orthorhombic Pd5Ge [Cmmm] / r²SCAN / mean atoms-in-molecules (AIM) charge on Pd: -0.11 e / mean atoms-in-molecules (AIM) charge on Ge: 0.53 e
tetragonal CuRuTi4 [P4/mmm] / r²SCAN (remark: metallic, and in good metals electrons carry most of the heat) / electronic part of the thermal conductivity at 300 K derived from the electrical resistivity via the W–F law: 32 W/(m·K) / bulk modulus divided by modulus of rigidity: 2.04 / longitudinal speed of sound: 6.21 km/s / transverse sound velocity: 3.38 km/s / average sound speed v_avg: 3.77 km/s / Debye temperature: 453 K / minimum lattice thermal conductivity: 1.2 W/(m·K)